{"compound": "ordered Sn₀.₅Si₀.₅O₂", "space_group": "Cmmm", "method": "WC", "remark": "doubtful: it includes the strain energy of another functional's geometry", "enthalpy of formation [eV per atom]": -2.1}
{"compound": "Cu₃Ni₂Rh₃", "space_group": "R-3m", "method": "SevenNet-l3i5 (machine-learned potential)", "enthalpy of formation [eV per atom]": 0.1}
{"compound": "NbSe₄V", "space_group": "Cmmm", "method": "DFT (LDA)", "remark": "doubtful: it includes the strain energy of another functional's geometry", "enthalpy of formation [eV per atom]": -0.6}
{"compound": "HfTiVN3", "space_group": "P-3m1", "system": "P-3m1 order with 33% unlike pairs", "method": "TPSS", "remark": "doubtful: it includes the strain energy of another functional's geometry", "enthalpy of formation [eV per atom]": -1.5}
{"compound": "AlCuInO₄", "space_group": "R3m", "method": "SevenNet-l3i5 (machine-learned potential)", "enthalpy of formation [eV per atom]": -1.7}
{"compound": "Gd₂Si₃Tl", "space_group": "Fddd", "method": "PBE+U", "enthalpy of formation [eV per atom]": -0.3}
{"compound": "C₅Si₅SnTa", "space_group": "P3m1", "method": "rSCAN", "remark": "doubtful: it includes the strain energy of another functional's geometry", "enthalpy of formation [eV per atom]": 0.1}
{"compound": "Cu₃In₂Li", "space_group": "P-3m1", "method": "DFT-PBE", "enthalpy of formation [eV per atom]": 0.1}
{"compound": "O₉Sn₃TiZr₂", "space_group": "Amm2", "method": "r²SCAN+rVV10", "remark": "doubtful: it includes the strain energy of another functional's geometry", "enthalpy of formation [eV per atom]": -2.6}
{"compound": "HfLaNaO₆Pb", "space_group": "F-43m", "method": "DFT-PBE", "enthalpy of formation [eV per atom]": -2.3}
{"compound": "AlAs₆B₃Ga₂", "space_group": "P3m1", "method": "DFT-PBE", "remark": "doubtful: it includes the strain energy of another functional's geometry", "enthalpy of formation [eV per atom]": 0.2}
{"compound": "SrPbNb2O6", "space_group": "P4/mmm", "method": "DFT (r2SCAN)", "enthalpy of formation [eV per atom]": -2.6}
{"compound": "CrLi₃Ni₄O₈", "space_group": "C2/m", "method": "PBE+U", "enthalpy of formation [eV per atom]": -1.7}
{"compound": "InN₆Sc₅", "space_group": "C2/m", "method": "vdW-DF", "remark": "doubtful: it includes the strain energy of another functional's geometry", "enthalpy of formation [eV per atom]": -1.8}
{"compound": "Ba₂Fe₄O₁₁Y₂", "space_group": "Cmmm", "method": "PBE+U", "enthalpy of formation [eV per atom]": -2.6}
{"compound": "ordered HgS₀.₂₅Se₀.₇₅", "space_group": "P3m1", "method": "WC", "remark": "doubtful: it includes the strain energy of another functional's geometry", "enthalpy of formation [eV per atom]": -0.2}
{"compound": "Cd5Mg3S7Se", "space_group": "R3m", "method": "LAK", "remark": "doubtful: it includes the strain energy of another functional's geometry", "enthalpy of formation [eV per atom]": -1.2}
{"compound": "AuLi3", "space_group": "P4/mmm", "method": "DFT-PBEsol", "enthalpy of formation [eV per atom]": 0.0}
{"compound": "ordered ScAl₀.₅Ga₀.₅P₂", "space_group": "P3m1", "method": "DFT-PBEsol", "enthalpy of formation [eV per atom]": -0.6}
{"compound": "AuBiHg₂", "space_group": "F-43m", "method": "PET-OMat-S (machine-learned potential)", "enthalpy of formation [eV per atom]": 0.1}
{"compound": "MoReTe₄", "space_group": "P-6m2", "method": "TPSS", "remark": "doubtful: it includes the strain energy of another functional's geometry", "enthalpy of formation [eV per atom]": 0.0}
{"compound": "AgO₂Rb₃", "space_group": "R-3c", "method": "DFT-PBE", "enthalpy of formation [eV per atom]": -0.9}
{"compound": "C₂O₆Ti", "space_group": "C222", "method": "optB88-vdW", "enthalpy of formation [eV per atom]": -1.7}
{"compound": "AgCoSn", "space_group": "I4/mmm", "method": "DFT-PBE", "remark": "doubtful: it includes the strain energy of another functional's geometry", "enthalpy of formation [eV per atom]": 0.2}